{"formula": "NaBi₂", "sg": "#227", "xc": "DFT (r2SCAN)", "ρ [g/cm^3]": 7.108, "nearest-neighbor distance averaged over all atoms [Å]": 3.506, "lattice constant a [Å]": 9.376, "⟨d_NN⟩ (Na site, 16-fold coordination) [Å]": 3.930}
{"formula": "Ag₂Ga₂SSe₃", "sg": "#5", "case": "(001) plane strained biaxially by -0.8%", "xc": "DFT (r2SCAN)", "remark": "without LO-TO splitting", "highest optical phonon frequency at Γ [cm-1]": 342}
{"formula": "Be₂Nb", "sg": "#191", "xc": "DFT (PBEsol)", "cell volume per atom [A^3/atom]": 11}
{"formula": "L10 VPt", "case": "(001) plane strained biaxially by +1%", "xc": "WC", "remark": "without LO-TO splitting", "highest optical phonon frequency at Γ [cm-1]": 218}
{"formula": "hexagonal FeGe", "sg": "P6/mmm", "case": "-3% biaxial strain in the (10-10) plane", "xc": "DFT (PBEsol)", "magnetic moment per atom [μ_B/atom]": 0.6, "observed": "unstrained FeGe (B20, P213): saturation moment per atom 0.5 μB (bulk, field-saturated helimagnet)"}
{"formula": "RbCO₃", "sg": "#167", "xc": "DFT (PBEsol)", "computed bandgap [eV]": 0.0}
{"formula": "YScSe₂", "sg": "#160", "xc": "DFT (r2SCAN)", "ρλ along the c-axis [10⁻¹⁶ Ω m²]": 66.74}
{"formula": "InSbSTe₂", "sg": "#12", "xc": "DFT (LDA)", "computed bandgap [eV]": 0.1}
{"formula": "ZnInGaTe₄", "sg": "#82", "xc": "hybrid DFT (HSE06)", "computed bandgap [eV]": 1.8}
{"formula": "BaEu4Na", "sg": "P4/mmm", "xc": "DFT (PBEsol)", "lowest q = 0 optical phonon frequency ν_opt (minus sign if imaginary) [cm-1]": 28.37}
{"formula": "Sr₃Cu₂O₅", "sg": "#71", "xc": "DFT (PBEsol)", "computed bandgap [eV]": 0.0}
{"formula": "NiAgSn", "sg": "#139", "xc": "DFT (r2SCAN)", "electronic DOS in a window of about ±0.2 eV centered on the Fermi energy [states/eV per atom]": 0.637}
{"formula": "Au₃Hg₂In₃Te₈", "sg": "#81", "xc": "r2SCAN+rVV10+SOC", "remark": "doubtful: it includes the strain energy of another functional's geometry", "formation energy per atom [eV atom⁻¹]": -0.2}
{"formula": "Cu6ZnGa", "sg": "P-6m2", "xc": "DFT (PBEsol)", "bulk modulus B_0 [GPa]": 154}
{"formula": "TaVN2", "sg": "P321", "xc": "SG4", "formation energy per atom [eV atom⁻¹]": -1.2}
{"formula": "Mo2S2SeTe", "sg": "Cm", "case": "-1% biaxial strain in the (100) plane", "xc": "PET-OMAD-S+D3(BJ) (machine-learned potential)", "remark": "without LO-TO splitting", "highest optical phonon frequency at Γ [cm-1]": 434}
{"formula": "Sn₄Cd₂SeTe₅", "sg": "#156", "xc": "TASK", "computed bandgap [eV]": 0.0}
{"formula": "Cu2ZnSiS2Se2", "sg": "Fmm2", "case": "-3% biaxial strain in the (001) plane, other dimensions held", "xc": "DFT (r2SCAN)", "lowest q = 0 optical phonon frequency ν_opt (minus sign if imaginary) [cm-1]": 67.46}
{"formula": "MoPt3", "sg": "R-3m", "xc": "MACE-MPA-0 (machine-learned potential)", "cell volume per atom [A^3/atom]": 16}
{"formula": "InAl₂P₂As", "sg": "#119", "xc": "PET-OMat-S (machine-learned potential)", "bulk modulus B_0 [GPa]": 70}
{"formula": "CuAgCl₂", "sg": "#115", "xc": "DFT (PBEsol)", "remark": "without LO-TO splitting", "highest optical phonon frequency at Γ [cm-1]": 240}
{"formula": "Hf₆Mo₃TlIn₂", "sg": "#65", "xc": "DFT (PBEsol)", "formation energy per atom [eV atom⁻¹]": -0.2}
{"formula": "Ca₂P", "sg": "#141", "xc": "DFT (r2SCAN)", "cell volume per atom [A^3/atom]": 34}
{"formula": "B₅P₂AsBi₂", "sg": "#5", "xc": "r2SCAN+SOC", "cell volume per atom [A^3/atom]": 15}